Task: estimate the r2SCAN+rVV10 result for Ba2CdO2S (R3m).
Answer: magnetic moment 0.00 μB per atom

Task: estimate the DFT-PBE result for Ag2Gd (I4/mmm).
Answer: density 9.23 g/cm³, energy above competing phases -39 meV/atom, cohesive energy 3.21 eV/atom and states at Fermi level 0.51 per eV per atom